Calculated properties

| Formula | System | Theory | Remark | Quadrupole coupling constant C_Q of ¹¹⁵In [MHz] |
|---|---|---|---|---|
| amorphous In-Ga-Zn oxide (In:Ga:Zn = 2:1:2) | In atom (bonded to 5 O at 2.07 to 2.26 Å), defect-free, quenched sample 2 | HSE06 on r2SCAN geometries | such values missed their lab check, which had only other elements; a learned potential made the glass | -237 |